Simulation summary

| Formula | Symmetry | System | Method | Remark | Result |
|---|---|---|---|---|---|
| CpH adsorbed on bare NiSi(010), in the setting Pnma, whose b is the shortest axis | - | molecular adsorption, coverage 0.89 nm⁻² | r2SCAN+rVV10 | the thin slab distorts; the surface is metastable, as it has a lower form | net atoms-in-molecules (Bader) charge on the adsorbate -1.27 e; ΔΦ_ads -0.60 eV |
| Cl2 on suspended monolayer hexagonal BN | - | molecular adsorption, coverage 0.74 nm⁻² | r2SCAN+rVV10 | not checked against measurements | adsorption energy, negative when adsorption is favourable -0.26 eV |
| clean Si-Co-Si trilayer-terminated CoSi2(111) | - | Zr atom (in Cl3Zr; bonded to 3 Cl, and to 4 Si and 3 Co of the surface) of reacted ZrCl4 (split into Cl3Zr (on Co and Si) and Cl (on Co and Si)), surface coverage 0.91 nm⁻² | PBEsol ΔSCF on r2SCAN+rVV10 geometries | not checked against measurements; other products may be lower; less sure for a transition metal in a compound | zirconium 3d5/2 core-electron binding energy shift (ΔCEBE) from Zr bonded to 4 Cl in gaseous ZrCl4, after addition of the work function of the surface without adsorbate -3.68 eV |
| amorphous Al2O3 surface with an OH density of 7.2 nm⁻² | - | Ge2H6 adsorbed, lateral cell area: 1.11 nm² | r2SCAN+rVV10 | includes a surface proton's move; one patch of a glass that a learned potential made; the slab has a lower form | change in the surface-normal dipole moment per cell on adsorption, positive if its positive end is on the vacuum side -0.03 e Å; adsorption-energy ZPE correction 0.05 eV |
| beta-Si3N4 | P63/m | B on Si's site next to interstitial H, net spin 0 μB at charge 0 and 1 μB at charge -1, in a metastable form at charge -1 | r²SCAN | it has rearranged away from the named sites; one charge is never the lowest (negative U); such energies were too low in their lab check | optical ionization energy (vertical) for electron detrapping from charge -1 2.01 eV; vertical emission energy for radiative capture of a hole by the defect in charge state -1 2.98 eV |
| an O vacancy near the interface of SiO2 on Si0.75Ge0.25(001) strained to Si | - | 2.7 Å into the amorphous SiO2 from interface 1, at a site bonded to 2 Si | HSE06 | one site in one model; one charge is only metastable; not converged with the cell's size; this method missed its lab check | thermodynamic charge-state transition energy (+2/+1) from the valence band top of Si0.75Ge0.25 -0.62 eV; (+2/+1) charge transition level below the CBM of Si0.75Ge0.25 1.54 eV; Et − Ev (+2/+1), a-SiO2 3.28 eV; (+2/+1) charge transition level below the CBM of amorphous SiO2 4.19 eV; thermodynamic charge-state transition energy (+2/0) from the valence band top of Si0.75Ge0.25 -1.78 eV; (+2/0) charge transition level below the CBM of Si0.75Ge0.25 2.69 eV |
| cubic ruthenium monosilicide | #221 | S_i defect, energetically preferred site, S with 2 Si and 4 Ru neighbors, H2S as the S source, H2 released | RPBE on rescaled r2SCAN geometries | not checked against measurements; the small cell strains the interstitial, raising its energy | dissolution energy neglecting zero-point vibrations 6.57 eV; solution energy including r2SCAN zero-point energy 6.51 eV |
| (0001) facet of LaF3 | - | ligand transfer F* + HCl → Cl* + HF, which hands Cl to a top La atom (originally bonded to 9 F), lateral cell area of 1.33 nm² | r2SCAN+rVV10 | - | interatomic Cl-La distance in the activated complex (bond made by the reaction) 3.59 Å; interatomic H-F distance in the activated complex (bond made by the reaction) 1.07 Å; r(H-Cl) at the TS, bond broken 1.61 Å; F-La interatomic distance at the saddle point, shorter of two bonds the reaction breaks 2.51 Å; F–La distance at the saddle point, longer of two bonds broken by the reaction 2.87 Å; lower bound on the barrier's imaginary frequency along the reaction coordinate at the transition state 57 cm⁻¹ |
| 4H-silicon carbide | - | C_i-B_Si, 4H polytype, charge +1, Cs symmetry, atom: the defect's B, with 3 C as neighbours | r²SCAN | - | maximum eigenvalue of the atom's 3×3 on-site Hessian block (all other atoms frozen) 46.2 eV/Å²; on-site force constant along the intermediate principal axis (all other atoms fixed) 27.4 eV/Å²; lowest eigenvalue of the single-atom Hessian (all other atoms frozen) 12.9 eV/Å² |
| the gas-phase ion-pair formation e⁻ + BCl2(NHtBu) → BCl2⁻ + NHtBu⁺ (rearranged) + e⁻ | - | - | ωB97M-V//ωB97X-D3(BJ) | not checked against measurements | thermochemical onset at 0 K 9.13 eV |
| CH2 adsorbed on the nitrogen-terminated (10-11) face of epsilon-phase TaN | - | - | rev-vdW-DF2 | - | shortest C-Ta distance (adsorbate C, surface Ta) 2.14 Å; shortest H-Ta distance (adsorbate H, surface Ta) 2.06 Å; longest C-H bond length in the adsorbate 1.16 Å |
| gas-phase reaction MoF5(OH) → MoF5 + OH | - | - | CCSD(T)//PBE0-D3(BJ) | not checked against measurements | bond dissociation enthalpy at 298 K 273.9 kJ mol⁻¹ |
| α-beryllium oxide | - | Mo_i defect | r2SCAN with HSE06 band edges | a lower state may be missing; the carriers may be the host's own; a charge may not be stable; the guest may have taken a host atom's site; a further charge may be stable | q_max (stable charge states) 5 e |
| AlN(0001) slab in which three of every four top aluminum atoms carry NH2 and the fourth carries NH3 | - | reaction NH2* + Hacac → acac* + NH3 (Hacac = acetylacetone (enol)), lateral cell area: 1.00 nm² | ωB97M-V//r2SCAN+rVV10 | r2SCAN+rVV10 missed its lab check on barriers; from a constrained structure, not a true saddle; the polar slab has an unscreened field | barrier height measured from the adsorbed state 3.99 eV; apparent barrier (transition state vs. separated reactants) 3.31 eV |
| otherwise adsorbate-free Si(001)(2×1) | - | band of the Ge-H stretch of GeH bonded to three Si (one mode per cell) at the reacting site before the step Cl* + H* → HCl(g) (at the two atoms of one dimer (Si-Cl and Ge-H)), lateral cell size 2.4 nm² | rev-vdW-DF2 | - | average interatomic distance in the bonds that stretch 1.552 Å |
| gaseous WO2(NMe2)2⁺ | - | doublet, cation of: bis(dimethylamido)dioxotungsten | ωB97X-D3(BJ) | - | Hirshfeld atomic charge of W 0.85 e; Hirshfeld net atomic charge on each oxygen -0.31 e; algebraically smallest sum of Hirshfeld atomic charges over one N(CH₃)₂ ligand 0.26 e; maximum Hirshfeld charge among the dimethylamido ligands 0.52 e; Hirshfeld spin density on W -0.09; Hirshfeld spin population on each O atom 0.01 |
| trigonal ditungsten carbide | #162 | Al_i diffusion | HSE06 on r2SCAN geometries | not checked against measurements; a hybrid on so coarse a k-mesh is unreliable in a metal | barrier to migration parallel to the (001) plane 0.96 eV |
| C2H2 adsorbed on bare anatase TiO2(101) | - | coverage 0.86 per nm², intact | r2SCAN+rVV10 | - | shortest adsorbate–surface C–Ti distance 2.80 Å; maximum adsorption-induced C–H bond length change 0.008 Å; largest change in C-C bond length on adsorption 0.005 Å |
| wurtzite GaN doped with Sc (16.7% of all cation sites), with the dopants restricted to alternating c-planes | - | homogeneous ferroelectric switching via the layered hexagonal (h-BN-like) state, Ga40Sc8N48 supercell, zero external stress | r²SCAN | - | Ps along c (ΔP/2) 125.9 μC cm⁻² |
| aqueous cleavage of the Si-B bond of SiH2(OH)-BH3⁻ (a cluster model of boron-doped silicon) by HF | - | 3 additional explicit water molecules, 1 M etchant, direct pathway without adduct formation | ωB97M-V/SMD//B3LYP-D4 | this method missed its lab check; the change with temperature is unreliable | largest free energy barrier at 80 °C measured from the reactants or any preceding minimum 88.6 kJ mol⁻¹; log10 of the per-bond transition state theory rate in s⁻¹ at 80 °C in 1 M etchant -0.2 |
| gaseous MoH(CO)2 | - | name: dicarbonylhydridomolybdenum | ωB97M-V//ωB97X-D3(BJ) | - | GS spin multiplicity 2 |
| zinc-blende InP | F-43m | Ga on P's site, net spin 3 μB at charge +1 and 2 μB at charge 0 | HISS | the same atoms are lower as another defect; the spin is unsure; such values missed their lab check | PL FWHM (0 K, electron capture, initial charge +1) 0.19 eV; full width at half maximum of the emission band at 0 K for hole capture at charge 0 0.16 eV |
| amorphous InGaO_x (In/Ga = 1/1) | - | Ga atom (bonded to 4 O; 3.47 Å from the defect) at interstitial H (charge +1; as a hydroxyl; nearest metals In at 2.7 Å, In at 2.7 Å, In at 2.9 Å, Ga at 2.9 Å and In at 3.0 Å) | r²SCAN | not checked against measurements; a learned potential made the glass; without the cell's charged background, about 0.2 eV higher per unit of positive charge; with the core hole its sign may differ | ΔEB(Ga 1s, initial state) with respect to the pristine-film Ga average -0.01 eV; initial-state Ga 1s core-level shift (CLS) from the same atom's binding energy in the pristine structure 0.00 eV |
| bare NiAl (110) substrate | - | Mo atom (in C5MoO5; bonded to 5 C, and to 2 Ni and 2 Al of the surface) of reacted Mo(CO)6 (split into C5MoO5 (on Al and Ni) and CO (on Ni)), surface coverage 1.08 nm⁻² | r2SCAN+rVV10 | other products may be lower | height along the surface normal, measured from the adsorbate-free slab's topmost heavy atom 2.4 Å |
| hydroxylated (101) face of α-cristobalite (SiO2) bearing 4.9 Q³ silanols per nm² | - | etch step (*O)3SiBr + HCl(g) → (*O)2SiBrCl + *OH (HCl breaking the Si-O back bond), periodic slab with a lateral area of 1.63 nm² | transition-state theory on HSE06-D3(BJ)//r2SCAN+rVV10 with a CCSD(T) cluster correction | r2SCAN+rVV10 missed its lab check on barriers | decadic logarithm of the barrier-crossing frequency per vacant site in s⁻¹ from the gas at 1 Torr and 25 °C -26.2; decadic logarithm of the barrier-crossing frequency per vacant site in s⁻¹ from the gas at 1 Torr and 250 °C -14.1; decadic logarithm of the barrier-crossing frequency per vacant site in s⁻¹ from the gas at 1 Torr and 600 °C -7.6; log10 of the rate constant in s⁻¹ for reaction from the adsorbed state at 25 °C -21.4; log10 of the rate constant in s⁻¹ for reaction from the adsorbed state at 250 °C -7.2; log10 of the rate constant in s⁻¹ for reaction from the adsorbed state at 600 °C 0.4 |
| cubic aluminum phosphide | - | Si_i defect | DD-RSH-CAM | a lower state may be missing; a charge may not be stable; this method missed its lab check on levels | ZPL for capture of a valence-band hole (initial charge state +1) 1.53 eV; lattice reorganization energy λ (h⁺ capture, initial q = +1) 0.71 eV; mean energy of the phonons coupled to hole capture by a centre of charge +1 19 meV; lower bound on the electron–phonon coupling strength (Huang–Rhys S) for hole capture at defect charge +1 36.5; classical barrier height Eb for nonradiative h⁺ capture at q = +1 0.24 eV; emission peak energy for radiative hole capture in charge state +1 0.82 eV |
| H_i in a-InGaZnO4 (quench rate 270 K/ps) | - | averaged over samples | r2SCAN + transition-state theory | a learned potential made the glass; the activation energy is too high, to judge by measurements | base-10 logarithm of the defect diffusivity in cm²/s at 100 °C in the +1 charge state -18.8; base-10 logarithm of the defect diffusivity in cm²/s at 200 °C in the +1 charge state -15.1; base-10 logarithm of the defect diffusivity in cm²/s at 300 °C in the +1 charge state -12.8; base-10 logarithm of the defect diffusivity in cm²/s at 400 °C in the +1 charge state -11.1 |
| gas-phase reaction Pt(PMe3)4 → Pt(PMe3)3 + PMe3 | - | - | r2SCAN-D4//PBE0-D3(BJ) | not checked against measurements | bond dissociation enthalpy at 298 K 103.0 kJ mol⁻¹ |
| neutral F atom interacting with a neutral Mo atom in vacuum | - | most stable electronic state found, E = 0 for the dissociated atoms | scalar-relativistic LDA | not checked against measurements | interaction energy ΔE_int at 0.2 Å 7207.2 eV; interaction energy ΔE_int at 0.25 Å 4502.0 eV; interaction energy ΔE_int at 0.3 Å 2933.0 eV; interaction energy ΔE_int at 0.35 Å 1991.4 eV; interaction energy ΔE_int at 0.4 Å 1405.8 eV; interaction energy ΔE_int at 0.45 Å 1024.6 eV |
| gas-phase dissociative electron attachment e⁻ + Hf(EtCp)(NMe2)3 → Hf(EtCp)(NMe2)2 + NMe2⁻ | - | - | B2GP-PLYP-D3(BJ)//ωB97X-D3(BJ) | not checked against measurements | thermochemical onset at 0 K 3.50 eV |
| oxygen vacancy (V_O) close to the interface between amorphous SiO2 and amorphous InGaZnO4 (model 2) | - | layer: amorphous InGaZnO4, distance from interface 1: 6.6 Å, bonded atoms: 3 Ga + 1 In | HISS | one site in one model; shallow levels aren't counted; a nearby site is lower; a lower state of another sort isn't counted; a lower structure may be missing | equilibrium charge state for EF = E_VBM of a-InGaZnO4 2 e; q(EF = E_CBM), a-InGaZnO4 0.00 e |
| bare RuAl (110) substrate | - | Si atom (in H4NSi3; bonded to H and N, and to 2 Ru and 2 Al of the surface) of reacted trisilylamine (split into H4NSi3 (on Al and Ru) and 5 × H (on Ru)), surface coverage 1.00 nm⁻² | RPBE ΔSCF on r2SCAN+rVV10 geometries | its lab check passed, but had no case like this; other products may be lower | Si 2p3/2 binding energy (referenced to the Fermi level, calibrated to one measured line) 99.50 eV |